Calculated properties

Crystal; Space group; System; Theory; Result; measured
orthorhombic Ba4Zn3CdSn4; Imm2, no. 44; -; HSE06; D(E) averaged from about 0.4 eV below to about 0.4 eV above EF 0.218 states/eV per atom; -
rhombohedral Ir3Sn2Pb; R32, no. 155; -; LDA; D(E) averaged from about 0.4 eV below to about 0.4 eV above EF 0.458 states/eV per atom; -
Ca4TeSBr2; P2/m; -; LDA (VWN); D(E) averaged from about 0.4 eV below to about 0.4 eV above EF 0.500 states/eV per atom; -
tetragonal Hf2Nb2NiPd; P4mm, no. 99; -; rMS-RPBEl; D(E) averaged from about 0.4 eV below to about 0.4 eV above EF 0.796 states/eV per atom; -
tetragonal MnCo2Sn; P4/mmm, no. 123; -; LDA; "D(E) averaged from about 0.4 eV below to about 0.4 eV above EF 0.612 states/eV per atom; degree of spin polarisation around EF 27.89 %; maximum local spin moment 3.090 Bohr magnetons"; MnCo2Sn (L2_1, Fm-3m): ordered moment = 4 μB (for Mn)
rhombohedral Ni2PtAg3Bi6; R-3, no. 148; (0001) plane strained biaxially by -1%; r²SCAN; "D(E) averaged from about 0.4 eV below to about 0.4 eV above EF 0.362 states/eV per atom; strain energy per atom 1.599 meV/atom; half-trace of the in-plane stress tensor (compression negative) -1.174 GPa"; -
monoclinic Ti5In; P2/m, no. 10; -; r²SCAN; D(E) averaged from about 0.4 eV below to about 0.4 eV above EF 1.223 states/eV per atom; -
B2 CoAl; Pm-3m; -; r²SCAN; "D(E) averaged from about 0.4 eV below to about 0.4 eV above EF 0.459 states/eV per atom; frequency of the highest optical mode at Γ in the computed cell 404.7 cm^-1"; -
Cd2Gd2NiPtGe4; C222; -; PBEsol+U; "D(E) averaged from about 0.4 eV below to about 0.4 eV above EF 0.273 states/eV per atom; degree of spin polarisation around EF 0.58 %; maximum local spin moment 6.921 Bohr magnetons"; -
trigonal Re3MoSe2Te6; P3m1, no. 156; -; SCAN; "D(E) averaged from about 0.4 eV below to about 0.4 eV above EF 0.479 states/eV per atom; degree of spin polarisation around EF 31.80 %; maximum local spin moment 0.921 Bohr magnetons"; -
monoclinic Co2Ir2Ni; Cm, no. 8; -; TM; "D(E) averaged from about 0.4 eV below to about 0.4 eV above EF 1.315 states/eV per atom; degree of spin polarisation around EF -12.77 %; maximum local spin moment 1.582 Bohr magnetons"; -
tetragonal CaNbO3; I4/mcm, no. 140; -; OFR2; D(E) averaged from about 0.4 eV below to about 0.4 eV above EF 0.313 states/eV per atom; -